Crystal	Symmetry	Case	Method	Remark	Result
Pd2Lu7Te2	Imm2	r2SCAN-relaxed structure, a < c < b	r2SCAN + Boltzmann transport with a constant relaxation time	this method missed its lab check on Hall coefficients for a constant mean free path; so anisotropic that a polycrystal's value can lie far from the mean	low-field Hall coefficient R_0 for H ∥ a at T = 295 K 0.374 ×10⁻¹⁰ m³/C; ordinary low-field Hall coefficient R_H for B ∥ b at 295 K (negative for electrons) -4.03 ×10⁻¹⁰ m³/C; ordinary part of the weak-field Hall coefficient at 295 K for H//c (R_H < 0 if electron-like) -2.83 ×10⁻¹⁰ m³/C; orientationally averaged weak-field ordinary Hall coefficient at 295 K -2.16 ×10⁻¹⁰ m³/C
VP2	C2/m	crystal structure from r²SCAN, cell edges b, c, a in order of increasing length	HSE06 + Boltzmann transport with a constant mean free path	the same calculation in r2SCAN missed its lab check; its Fermi surface is small, so slight doping could change this greatly; a component's sign depends on the scattering that is assumed	orientationally averaged weak-field ordinary Hall coefficient at 295 K 14.6 ×10⁻¹⁰ m³/C
PdMg2	Fd-3m	r2SCAN-relaxed structure	r2SCAN + Boltzmann transport with a constant relaxation time	this method missed its lab check on Hall coefficients for a constant mean free path	ordinary Hall effect (OHE) coefficient at 295 K (weak field, negative for electrons) -2.47 ×10⁻¹⁰ m³/C